[PET-OMAD-S (machine-learned potential)] rhombohedral indium aluminum antimonide (InAl5Sb6) in R3: bulk elastic modulus = 50 GPa
[HISS] orthorhombic ordered Cd0.2Zn0.8Te in Imm2: calculated lowest direct bandgap = 2.393 eV
[PBEsol] monoclinic ordered CaInI1.5Cl1.5 in Cm: polycrystalline transverse sound velocity = 1.510 km s⁻¹, elastic Debye temperature θD = 156.6 K
[r2SCAN] rhombohedral AlO3Sb in R3m: static dielectric constant κ = 15.8
[PET-OMAD-S (machine-learned potential)] Ruddlesden–Popper Cl2Cs2I2Pb: formation energy = -1.51 eV atom⁻¹
[PBEsol] Al2PSb in Pmc21, +2.4% uniaxial strain along [001], other dimensions held (remark: without LO-TO splitting): highest optical phonon frequency at Γ = 400 1/cm
[HSE06] monoclinic AlLiO8S2 in C2/m: calculated lowest direct bandgap = 8.173 eV
[AM05+U] trigonal As2HfO8Sr in P-3m1: hole effective mass (harmonic mean over directions) = 2.251 m0